Crystal  Space group  Case  Theory  Remark  Result
TiP2O7  P21/c  -  r2SCAN+rVV10  -  formation energy -2.73 eV/atom
Rb2Si3O7  R-3m, #166  -  r2SCAN meta-GGA  -  theoretical E_gap 5.72 eV
CaCu2ZrO4  P2/c, #13  (12-1) surface  r2SCAN meta-GGA  -  E_surf 0.81 J m⁻²
bismuth antimonide (BiSb)  R3m, #160  -  r2SCAN+D4  -  net spin moment 0.00 μ_B/atom
Tc23Ni6Pd15  Pm, #6  -  r2SCAN meta-GGA  -  density ρ 11.44 g/cc; signed distance to the hull of all other phases (positive above) 37 meV atom⁻¹; energy of cohesion 5.37 eV/atom; DOS at the Fermi level 0.78 per eV per atom
YNiH3  Cmcm, #63  -  r2SCAN meta-GGA  -  formation energy -0.57 eV/atom
PbSn2GeTe4  R3m, #160  -  r2SCAN+rVV10  -  net spin moment 0.00 μ_B/atom
Ca2Mg2ThGe3O12  I-42d, #122  -  r2SCAN meta-GGA  -  density ρ 5.29 g/cc; signed distance to the hull of all other phases (positive above) -1 meV atom⁻¹; energy of cohesion 5.76 eV/atom
Sc6Pd16Al7  Fm-3m  -  r2SCAN meta-GGA  -  density ρ 7.64 g/cc; signed distance to the hull of all other phases (positive above) 21 meV atom⁻¹; energy of cohesion 4.90 eV/atom; DOS at the Fermi level 0.56 per eV per atom
SrNiO2  Pnma  -  HSE06 hybrid DFT  -  theoretical E_gap 3.84 eV
Hf16Nb17Ge15  Cm, #8  -  r2SCAN meta-GGA  -  density ρ 10.44 g/cc; signed distance to the hull of all other phases (positive above) 35 meV atom⁻¹; energy of cohesion 6.23 eV/atom; DOS at the Fermi level 0.42 per eV per atom
AcCuBi2  I4/mmm  (116) surface  r2SCAN+rVV10  perhaps lowered by a distortion  E_surf 0.87 J m⁻²
ThOsAlH2  P6_3/mmc, #194  (10-12) surface  r2SCAN meta-GGA  -  E_surf 1.27 J m⁻²
Ir4Si3As2Te3  P1  (011) surface  r2SCAN+rVV10  may be polar  E_surf 1.40 J m⁻²
Fe2GeO4  Fd-3m  -  r2SCAN+U, quasi-harmonic to first order  -  mean linear thermal expansivity α (r2SCAN+U, T = 300 K) 6.6 ppm/°C; r²SCAN+U average coefficient of linear thermal expansion between 300 and 1000 K 7.9 ppm/°C; thermodynamic Grüneisen parameter at room temperature from r2SCAN with a Hubbard U correction 1.21; r2SCAN+U thermal pressure coefficient at room temperature 3.59 MPa/K
Ni3S2  R32  -  r2SCAN meta-GGA  -  modulus of rigidity 62 GPa; E-modulus 162 GPa